DFT results

- monoclinic HfO2 with a fluorinated (001) face carrying bridging fluorine at an areal density of 7.6 nm⁻², surface Hf atom (bonded to 4 O and 2 F, and to Cl of the adsorbate; 0.9 Å below the adsorbate-free surface's top heavy atom) beside reacted SiCl4 (split into Cl3Si (on Hf and O) and Cl (on Hf)), coverage 0.95 per nm²: PBEsol ΔSCF on r²SCAN+rVV10 geometries (remark: its lab check passed, but had no case like this; one of several forms of this termination; the surface is metastable, as it has a lower form; its calibration, in a metal, may not carry over; other products may be lower; less sure for a transition metal in a compound) core-level Hf 4f7/2 binding energy (from the vacuum level of the adsorbate-free surface, calibrated to one measured line) 22.71 eV